Calculated properties

4H-silicon carbide, Cl(C)-Sc(Si) complex, in its lowest form at each charge
functional: HSE06
remark: not checked against measurements
V_rel (q = +1, EF = VBM): 19.6 Å³
relaxation volume in charge state +1 with the Fermi level at the conduction band minimum: 20.0 Å³
∂E^f/∂ε_biax, (001) plane, tensile ε > 0, q = +1, EF = VBM: -713 meV/%
minimum ∂E_form/∂ε over orientations, uniaxial tension along [100] with lateral relaxation, charge state +1, Fermi level at Ev: -287 meV/%
max. dE_f/dε over orientations (uniaxial stress ∥ [100], tensile ε > 0, q = +1, EF = E_VBM): -272 meV/%

magnesia, point defect B(Mg), charge 0, C3v symmetry, local vibrational mode: the 2nd highest of 2, 2-fold degenerate
functional: RPBE at r²SCAN's lattice
remark: its lab check passed, but had no case like this
harmonic wavenumber: 762 cm⁻¹

amorphous In-Ga-Zn oxide (In:Ga:Zn = 10:1:1), O atom (bonded to 3 In and 1 Zn; 3.85 Å from the defect) at an O vacancy (charge 0; the missing O was bonded to 3 In and 1 Zn; nearest metals In at 2.1 Å, In at 2.1 Å, Zn at 2.6 Å, In at 2.9 Å and Zn at 3.7 Å)
functional: LAK on r²SCAN geometries
remark: such values missed their lab check; a learned potential made the glass
¹⁷O quadrupole coupling C_Q (eQV_zz/h): 3.15 MHz

pristine Ag(111), ordered monolayer of the sulfonic acid C4H10O3S (R-SO3H → RSO3* + ½ H2, R = butyl), 3.47 molecules per nm², 1 per cell
functional: r²SCAN+rVV10 on rev-vdW-DF2 geometries
remark: not checked against measurements
monolayer formation energy per molecule from the uncoated substrate and the vapor (negative values favorable): -1.37 eV
bare-substrate work function: 4.57 eV

thermal ALD of tungsten films on W(110) from W(CO)6, with CH3CH2OH as the second reactant, doses: 10 Pa for 2 s then 100 Pa for 10 s, with 5 s purges
functional: a mean-field microkinetic model on RPBE//rev-vdW-DF2 (worse than guessing on published processes)
remark: this model missed its lab check; the model has no sink for the precursor's carbon, so any that stays limits growth; no growth of W, with solid WC favoured; that may be false, as this functional puts deposition too far uphill
net growth per cycle (GPC) of W at 100 °C: 0.00 atoms/nm²
net growth per cycle (GPC) of W at 200 °C: 0.00 atoms/nm²
net growth per cycle (GPC) of W at 300 °C: 0.00 atoms/nm²
net growth per cycle (GPC) of W at 400 °C: 0.00 atoms/nm²

[Hf(C2H4NO2)2(OH)3]⁻ anion in water, pentagonal bipyramidal, singlet, ligand bound by 2 amine N and 2 carboxyl O; ligand, in any protonation state: glycinate
functional: ωB97M-V/SMD//B3LYP-D4 with no outer waters
minimum WBI of the Hf–O bonds to the ligand's carboxyl donor atoms: 0.40
highest Wiberg bond index for coordination of the ligand's carboxyl oxygen to hafnium: 0.43
smallest Wiberg bond order of the Hf–N(amine) bonds to the ligand: 0.33
highest Wiberg bond order from Hf to the ligand's amine N: 0.34
Wiberg bond index (WBI) between Hf and the hydroxo ligand: 0.73

intermediate in the aqueous oxidation of the Si-Si bond of SiHF-Si on an edge of a ten-atom cage cut from silicon and capped with H, as on a (100) face (a cluster model of silicon) by H2O2 with NH3, 3 further explicit waters, etchant at 1 mol/L, its parts already together, multistep oxidation; at this point: adduct
functional: ωB97M-V/SMD//B3LYP-D4
Si(central)–Si(leaving) Wiberg index: 0.89
IAO net charge q(Si) of the central atom: 0.83 e
q_IAO(leaving Si): -0.02 e
Wiberg bond order of the new Si–O bond: 0.45

InAlP2 [P-4m2], point defect W(Al)
functional: HSE06
remark: spin-orbit coupling matters here, and is left out; less sure for a partly filled d or f shell
(+/0) CTL above the VBM: 1.28 eV
(+/0) CTL below the CBM: 0.99 eV
(0/−) CTL above the VBM: 1.84 eV
(0/−) CTL below the CBM: 0.43 eV

surface reaction AlH(CH3)2(ads) → AlH(CH3)(ads) + CH3(ads) on Al/Ni-terminated NiAl(110) with preadsorbed Ni at a coverage of 22.4 nm⁻², 0.94 nm² cell
functional: harmonic transition-state theory on RPBE//rev-vdW-DF2
remark: the surface itself rearranges
log10 of the reactive sticking coefficient at 300 °C: 0.0

cobalt [Fm-3m], in shear on (111) along [11-2], other stresses relaxed
functional: PBEsol
initial shear modulus: 91 GPa

borosilicate glass (Si30B8O72 model, Si:B = 15:4), reaction B-O + H2 → B-H + H-O of one molecule with one B-O bond, at the bond with the lowest transition state found
functional: r²SCAN on r²SCAN+rVV10 geometries
remark: barely checked against measurements; the glass is a bond-switching model; probably about 0.2 eV too low, to judge by coupled cluster on molecules
activation energy relative to the molecule's lowest-energy state next to the bond: 1.86 eV

In-Ga-Zn oxide (amorphous, 3:2:1 metal atomic ratio), H atom (neighbours Ga at 1.75 Å (which has 4 O), In at 2.16 Å (5 O), In at 2.36 Å (5 O); nearest O at 2.44 and 2.57 Å) at an O vacancy holding one H (charge +1; as H on metal; the missing O was bonded to 2 In and 1 Ga; nearest metals Ga at 1.8 Å, In at 2.2 Å, In at 2.3 Å, In at 3.6 Å and Ga at 3.7 Å)
functional: HSE06 on r²SCAN geometries
remark: such values missed their lab check, which had only other elements; a learned potential made the glass
C_Q (e²qQ/h) of ²H: -0.036 MHz
EFG asymmetry parameter η: 0.87